{"formula": "GdOCl", "sg": "P4/nmm", "xc": "hybrid DFT (HSE06)", "computed band gap [eV]": 5.98}
{"formula": "tetragonal CsNa2AsO4", "sg": "I-42m", "xc": "DD-RSH-CAM", "computed band gap [eV]": 7.57}
{"formula": "tetragonal NiPtAl2", "sg": "P4/mmm", "xc": "DFT (PBEsol)", "computed band gap [eV]": 0.00}
{"formula": "monoclinic TlCrIO6", "sg": "C2", "case": "spin spiral with a rotation angle of 120°", "xc": "DFT (PBEsol)", "computed band gap [eV]": 0.17}
{"formula": "Ru5Au", "sg": "P4/mmm", "xc": "hybrid DFT (HSE06)", "computed band gap [eV]": 0.00}
{"formula": "tetragonal YLuCu4O8", "sg": "I-4", "xc": "optPBE-vdW", "computed band gap [eV]": 0.00}
{"formula": "monoclinic Ag2CuAl9", "sg": "C2/m", "xc": "HISS+SOC", "computed band gap [eV]": 0.00}
{"formula": "tetragonal Au4Ag4Ge", "sg": "I4/mmm", "case": "constrained to the Au4Ag4Sn lattice", "xc": "hybrid DFT (HSE06)", "computed band gap [eV]": 0.00}